{"compound": "ordered NbS₁.₅Te₀.₅", "space_group": "Pmn2₁, orthorhombic", "system": "neutral H interstitial defect (Hᵢ), 24-atom simulation cell, with respect to the elemental phases", "method": "PBE+D3(BJ)", "ΔEf [eV]": -0.49}
{"compound": "Ga₂AlN₃", "space_group": "P3m1, trigonal", "system": "neutral Ga vacancy defect (VGa) (site 1 of 4), 48-atom simulation cell, with respect to the elemental phases", "method": "WC", "remark": "doubtful: it includes the strain energy of another functional's geometry", "ΔEf [eV]": 7.68}
{"compound": "spinel magnesium indium oxide", "system": "neutral H interstitial defect (Hᵢ), 28-atom simulation cell, with respect to the elemental phases", "method": "DFT (r2SCAN)", "ΔEf [eV]": 1.82}
{"compound": "GeSiC2", "space_group": "P63mc", "system": "neutral Ge interstitial, 32-atom cell, from the pure elements", "method": "DFT (PBEsol)", "ΔEf [eV]": 9.35}
{"compound": "Ba₂SbI", "space_group": "P3m1, trigonal", "system": "neutral I vacancy defect (VI), 36-atom simulation cell, with respect to the elemental phases", "method": "DFT (PBE)", "remark": "doubtful: it includes the strain energy of another functional's geometry", "ΔEf [eV]": 3.77}
{"compound": "Ga₂AlSb₃", "space_group": "P3m1, trigonal", "system": "neutral Ga vacancy defect (VGa) (site 1 of 2), 24-atom simulation cell, with respect to the elemental phases", "method": "DFT (r2SCAN)", "ΔEf [eV]": 2.36}
{"compound": "BiSb₃S₂Te₄", "space_group": "Cm, monoclinic", "system": "neutral Te vacancy defect (VTe) (site 3 of 4), 30-atom simulation cell, with respect to the elemental phases", "method": "PET-OMAD-S+D3(BJ) (machine-learned potential)", "ΔEf [eV]": 1.65}
{"compound": "ordered Zr₀.₅Ti₀.₅S₂", "space_group": "P3̄m1, trigonal", "system": "neutral antisite Zr on the Ti sublattice (ZrTi), 24-atom simulation cell, with respect to the elemental phases", "method": "vdW-DF-C09", "ΔEf [eV]": -0.78}